{"compound": "low-density amorphous InGaZnO₄ (5.24 g/cm³)", "system": "Zn atom (bonded to 4 O at 1.88 to 1.99 Å), pristine, quenched model 1", "method": "r²SCAN", "remark": "such values missed their lab check; a learned potential made the glass", "electric quadrupole interaction constant C_Q(⁶⁷Zn) [MHz]": -21.9, "EFG tensor asymmetry": 0.81}